DFT results

Compound, Symmetry, Method, Result
ReCsF6, R-3m, MS2, magnetic moment per atom 0.25 Bohr magnetons per atom
Ga2ZnAg2S5, Cm, DFT-r2SCAN, calculated band gap 0.99 eV